Simulation summary

Formula  Case  Theory  ⟨d(C–Mg)⟩ over 6 Mg neighbors of the defect C [Å]  Total magnetic moment (spin contribution) [μB]
rocksalt MgO  C-on-O substitution, charge -2, Oh symmetry  r2SCAN  2.056  0